First-principles data

We ran r²SCAN on a C49 Ge2Hf(100) slab (t_film = 9.5 Å) (remark: doubtful: the cell's symmetry or starting geometry may have kept it from a lower structure) and found that its work function is 4.6 eV.

When an AsLa2P(11-20) slab in #166 (t_film = 6.4 Å) is calculated with r²SCAN, the work function is 3.4 eV.

We ran r²SCAN+SOC on an Ir(11-20) slab in #166 (t_film = 10.8 Å) and found that its work function is 4.9 eV. Measurements on Ir (Fm-3m) find a work function of 5.67 eV (one particular crystal face).

We ran r²SCAN on the (001) surface of Ti4Ir3 in P-1 (11.7 Å film) and found that its work function is 4.1 eV.

When the (110) surface of YZrCo2 in P4/mmm (4.5 Å film) is calculated with HSE12s (remark: doubtful), the work function is 3.4 eV.

We ran PBEsol on the (100) surface of Mn3Ga2Al in Cmmm (3.8 Å film) and found that its work function is 4.6 eV.

We ran BEEF-vdW on the (100) surface of Hf4VN4 in I4/m (13.8 Å film) and found that its work function is 3.0 eV.

We ran HSE06 on a CuGaSr2(11-20) slab in #160 (t_film = 8.7 Å) and found that its work function is 2.9 eV.

We ran HSE06 on an Ag3PdSc4(110) slab in #123 (t_film = 9.4 Å) and found that its work function is 3.5 eV.

When a Ca3NiPd(010) slab in #11 (t_film = 8.3 Å) is calculated with optPBE-vdW, the work function is 3.0 eV.

When an anticotunnite Mg2Si(001) slab (t_film = 12.0 Å) is calculated with HSE06, the work function is 3.6 eV.

We ran rev-vdW-DF2 on the (100) surface of Be4B in P4/nmm (6.7 Å film) and found that its work function is 4.8 eV.